DFT results

Within r2SCAN meta-GGA, CaFeF5 (space group C2/c, no. 15) is found to have a theoretical direct band gap of 2.45 eV.